[PBE] LaGeSi (I-4m2): DOS within ~0.2 eV of EF = 0.439 states/eV per atom, shear modulus (VRH average) = 25.00 GPa, Hill-averaged Young's modulus = 66.85 GPa, elastic constant C11 = 95.87 GPa, elastic constant C12 = 51.25 GPa, elastic constant C13 = 55.13 GPa
[PBE] (11-20) CoCuSn surface (P63/mmc), 6.4 Å film: DOS within ~0.2 eV of EF = 1.123 states/eV per atom